HSE gives Zn5BeSe4Br4 in Cmm2 a computed min. direct gap of 3.34 eV, a ρ of 4.23 g/cc and a decomposition energy (negative if stable) of 24 meV per atom.
full matrix elements in PBEsol, on HSE06's bands predicts that HgCd3S4 in P-43m has an electron mobility calculated with full electron–phonon matrix elements of 510 cm²/(V s).